When H2 adsorbed on a full inhibitor layer of methanesulfonic acid (bound by MeSO3H + OH* → CH3SO3* + H2O; 3.4 per nm²) on amorphous SiO2 with 4.1 OH per nm² (1.45 nm² cell, gas at 10 Pa) is calculated with transition-state theory on ωB97M-V//r2SCAN+rVV10 (remark: r2SCAN+rVV10 missed its lab check on layers' densities and losses; one patch of a glass that a learned potential made; the slab has a lower form), the log10 of the fractional coverage of physisorbed or chemisorbed intact molecules in equilibrium with the gas at 250 °C, not counting reactions is -7.3.

We ran transition-state theory on HSE06-D3(BJ)//r2SCAN+rVV10 on MoO2Cl2 adsorbed on a full inhibitor layer of benzotriazole (bound by benzotriazole + OH* → C6H4N3* + H2O; 3.6 per nm²) on amorphous Al<sub>2</sub>O<sub>3</sub> with 7.2 OH/nm² (A = 1.11 nm², P = 10 Pa) (remark: not checked against measurements; one patch of a glass that a learned potential made; the slab has a lower form; with estimated vibrations) and found that its log10 of the fractional coverage of physisorbed or chemisorbed intact molecules in equilibrium with the gas at 400 °C, not counting reactions is -8.9.

We ran transition-state theory on rev-vdW-DF2//r2SCAN+rVV10 on tetrakis(tert-butoxo)hafnium adsorbed on a full inhibitor layer of pyridine (bound by pyridine → pyridine*; 2.5 per nm²), less one molecule per cell, on Ru (0001), bare (A = 1.57 nm², P = 10 Pa) (remark: not checked against measurements; with estimated vibrations) and found that its log10 of the fractional coverage of physisorbed or chemisorbed intact molecules in equilibrium with the gas at 250 °C, not counting reactions is -10.2.

We ran transition-state theory on r2SCAN+rVV10 on tricarbonyl(2,3-dimethylbutadiene)ruthenium adsorbed on Mo (110), bare (A = 1.12 nm², P = 10 Pa) and found that its log10 of the fractional coverage of physisorbed or chemisorbed intact molecules in equilibrium with the gas at 250 °C, not counting reactions is 0.0.